Computed values

optB88-vdW on rev-vdW-DF2 geometries run on clean W(110), ordered monolayer of the phosphonic acid C4H11O3P (R-PO(OH)2 → RPO3* + H2, R = butyl), molecular coverage 3.54 nm⁻², 1 per periodic cell (remark: this kind of calculation missed its lab check; such changes were mostly too negative; noisy by about 0.05 eV) finished: change in work function on coating = -1.50 eV
HSE06 at r2SCAN's lattice run on alpha-quartz silicon(IV) oxide, B_i, charge +3, C2 symmetry, local vibrational mode: the 3rd highest of 4, in a phonon gap (remark: its lab check passed, but had no case like this) finished: harmonic wavenumber = 948 cm-1
r2SCAN-D4//ωB97X-D3(BJ) run on gas-phase reaction CoCp(CO) + HOSiH2OSiH2OH → CoH(OSiH2OSiH2OH)Cp(CO), second reactant: a molecular model of a pair of neighbouring silanols; surface modeled: silica (remark: not checked against measurements; a proton relay through the neighboring OH wasn't searched, and can be far lower) finished: activation enthalpy at 298 K (from separated reactants, triplet path) = 79.7 kJ/mol
r2SCAN+rVV10 run on fluorinated monoclinic ZrO2(-111), with 18.0 F per nm², ligand transfer F* + SiCl2(CH3)2 → Cl* + SiFCl(CH3)2, which hands Cl to a top Zr atom (originally bonded to 5 F and 3 O), 1.33 nm² cell (remark: the product has a lower form; the starting site has a lower form; the surface is metastable, as it has a lower form) finished: zero-point correction to the reaction energy (from the separated reactants to the separated products) = 0.01 eV
RPBE run on O-vacancy defect near the interface between Al2O3 and Si(001), 0.2 Å into the amorphous Al2O3 from interface 1, the upper (001) face of Si against Al2O3, total charge 0, reaction: among the atoms of the O vacancy + H2, a step that breaks Si-Si, Al-O, O-Al, O-Al and H-H and forms Si-H, Si-H, Si-H and Al-H (remark: one path at one site in one model; not checked against measurements) finished: reaction energy (final less initial state) = 0.63 eV
B2GP-PLYP-D3(BJ)//ωB97X-D3(BJ) run on gas-phase dissociation In(EtCp)Me → InMe + EtCp (remark: not checked against measurements) finished: bond dissociation energy at 0 K = 1.22 eV
LAK + Boltzmann transport with a constant mean free path run on ZrBi (space group Cmcm), r2SCAN structure, axes a < b < c (remark: the same calculation in r2SCAN missed its lab check) finished: ordinary weak-field Hall coefficient at 295 K (negative if electron-like) (field along a) = -0.364 ×10⁻¹⁰ m³/C, ordinary weak-field Hall coefficient at 295 K (negative if electron-like) (field along b) = 5.85 ×10⁻¹⁰ m³/C, ordinary weak-field Hall coefficient at 295 K (negative if electron-like) (field along c) = 9.27 ×10⁻¹⁰ m³/C, ordinary weak-field Hall coefficient at 295 K (negative if electron-like) (averaged over directions) = 4.92 ×10⁻¹⁰ m³/C
rev-vdW-DF2 run on one W atom replacing one Si atom 1.9 Å under the Si-terminated (10-12) face of NbSi2 (remark: this method missed its lab check on pure metals) finished: substitution energy (W taken from solid W, Si returned to solid Si) = 2.08 eV, segregation energy (from the like site 4.1 Å deep, negative if this site is favored) = -0.33 eV
rev-vdW-DF2 run on reaction Mo(C6H6)2* + O* → Mo(cyclo[CCHCHCHCHCH])(C6H6)* + OH* on Mo(110) precovered with 9.1 O per nm², cell cross-section 1.75 nm^2 (remark: this method missed its lab check on clean surfaces' barriers; the barrier may be far too high, as the path may not begin at the reactant's lowest pose; the clean surface's cell may differ in width) finished: energy of the transition state less that on the clean surface, both relative to the gas = 1.19 eV
r2SCAN run on SiC (space group P63mc), cleavage on the (0001) plane, 4H polytype, cut between atomic planes 1.89 Å apart, with Si outermost on one side and C on the other finished: largest atomic magnetic moment (at a rigid opening of 1.4 Å) = 0.29 μB, largest atomic magnetic moment (at a rigid opening of 1.9 Å) = 0.40 μB, largest atomic magnetic moment (at a rigid opening of 2.6 Å) = 0.44 μB, largest atomic magnetic moment (at a rigid opening of 3.6 Å) = 0.45 μB
harmonic transition-state theory on rev-vdW-DF2 run on HCO* ⟶ CH* + O* at the Si-terminated (011) facet of RhSi (MnP structure type, lattice constants b < a < c) (remark: this method missed its lab check on barriers) finished: log10 of the forward rate constant in s⁻¹ (200 °C) = 0.6, log10 of the forward rate constant in s⁻¹ (300 °C) = 2.8, log10 of the forward rate constant in s⁻¹ (400 °C) = 4.4, log10 of the backward rate constant in s⁻¹ (300 °C, per site at unit coverages) = 8.2
HISS run on O-O dimer formed by self-trapped holes (peroxide, defect charge +2) in a-InGaZnO4 prepared at a cooling rate of 270 K/ps, average of sites at the valence band top, E_F set to the conduction band minimum, perfect film as the energy zero (remark: a learned potential made the glass; not checked against measurements, and a related check on crystals missed) finished: formation energy (charge +2) = 4.50 eV